With PBE+rVV10L, we obtain for GeO₆PbTi₂ in I4mm (remark: doubtful) an electron effective mass of 1.26 mₑ. With GGA-PBEsol, we obtain for the indium gallium oxide InGaO₃ in R3c (under uniaxial strain of +3% in the [0001] direction) an electron effective mass of 0.18 mₑ.